DFT results

formula, symmetry, functional, result
ZrTiSi2, Pmn21, r2SCAN, mean Bader charge on zirconium atoms 1.35 e; mean Bader charge on titanium atoms 1.24 e; mean Bader charge on silicon atoms -1.29 e
La4N2Te2S, C2/m, r2SCAN+rVV10, VB1–VB2 splitting 0.30 eV
AlCrCl6, C2, r2SCAN+U+rVV10, calculated energy band gap 2.8 eV
Ba4Mg3In, P4/mmm, r2SCAN, number of electrons in occupied 5p states per Ba atom 6.0; occupied Ba 5p band centre relative to E_F -14.20 eV; number of electrons in occupied 5s states per In atom 1.7; occupied In 5s band centre relative to E_F -4.95 eV; number of electrons in occupied 5p states per In atom 2.8; occupied In 5p band centre relative to E_F -0.91 eV
V2MnNiIr2Al2, P-4m2, r2SCAN, average Bader volume per V atom 9.5 Å3; average Bader volume per Mn atom 12.5 Å3; average Bader volume per Ni atom 13.8 Å3; average Bader volume per Ir atom 24.9 Å3; average Bader volume per Al atom 5.5 Å3
MoNiIr, P21/m, r2SCAN, g(E_F) 0.74 per eV per atom
Mn2NiPd5, I4/mmm, r2SCAN, (ρλ)_max (worst transport axis) 9.96 ×10⁻¹⁶ Ω m²; current spin polarisation P 34 %
TiV(PO4)2, P1, r2SCAN+U, magnetic moment per atom 0.1 Bohr magnetons per atom